{"formula": "non-crystalline SiO2 bearing 4.1 surface OH groups per nm²", "case": "reaction O-H* + O-GeMe3* → (O)2GeMe2* + CH4 (later ligand exchange; following O-H* + GeMe4 → O-GeMe3* + CH4; the grafted Ge is bonded to one O of the surface), in-plane supercell area of 1.45 nm²", "xc": "r2SCAN+rVV10", "remark": "one patch of a glass that a learned potential made; so low a frequency is only rough", "TS imaginary frequency (lower bound) [cm⁻¹]": 170}